Calculated properties

NH₃ on Si-CH₃-terminated α-cristobalite SiO₂(101) (4.9 Si-CH₃ per nm²), associative (non-dissociative) adsorption at 0.61 nm⁻² by r2SCAN+rVV10 (remark: not checked against measurements) -> adsorption energy (negative if bound) -0.27 eV
bare (0001) face of cobalt, reaction Ru(tmm)(CO)3 → C7H5O3Ru* + H* (by C-H scission; Ru(tmm)(CO)3 = tricarbonyl(trimethylenemethane)ruthenium) at a full inhibitor layer of acetic acid (bound by AcOH → C2H3O2* + ½ H2; 6.8 per nm²), less one molecule per cell,, supercell area of 1.47 nm² by rev-vdW-DF2//r2SCAN+rVV10 (remark: not checked against measurements; an unconfirmed saddle; the inhibitors move aside, over an unknown barrier; the top may be a constrained point on the way into the layer) -> apparent barrier (transition state vs. separated reactants) 1.13 eV, activation barrier relative to the adsorbed state 1.73 eV, ΔE_TS = E_TS(with inhibitor) − E_TS(without inhibitor), best site on each surface 3.32 eV